DFT results

Q: What does r2SCAN meta-GGA give for LuNi4B (space group P6/mmm) (remark: not checked against measurements)?
A: The ballistic conductance per unit area across the (0001) plane is 0.660 ×10¹⁵ S/m², the ballistic conductance per unit area across the (10-10) plane is 0.365 ×10¹⁵ S/m², the ballistic conductance per unit area across the (11-20) plane is 0.368 ×10¹⁵ S/m², the ballistic conductance per unit area across the (10-11) plane is 0.509 ×10¹⁵ S/m² and the ⟨G/A⟩ in the ballistic limit, averaged over all plane normals is 0.504 ×10¹⁵ S/m².

Task: estimate the GGA-PBEsol result for BaNi2Si2 (space group Cmcm, #63) (structure optimized with r2SCAN, axes chosen so that c > a > b).
Answer: ballistic conductance per unit area across the (111) plane 0.319 ×10¹⁵ S/m²